{"compound": "chalcopyrite lithium selenoindate", "space_group": "I-42d, no. 122", "method": "r2SCAN", "remark": "no self-trapped carrier was found", "hole self-trapping energy [eV]": 0.00}
{"compound": "pyrite platinum dinitride", "method": "r2SCAN", "remark": "no self-trapped carrier was found", "hole self-trapping energy [eV]": 0.00}
{"compound": "chalcopyrite AgInS2", "space_group": "I-42d", "method": "r2SCAN", "remark": "no self-trapped carrier was found", "hole self-trapping energy [eV]": 0.00}
{"compound": "LiInTeSe", "space_group": "I212121", "method": "r²SCAN+rVV10", "remark": "no self-trapped carrier was found", "hole self-trapping energy [eV]": 0.00}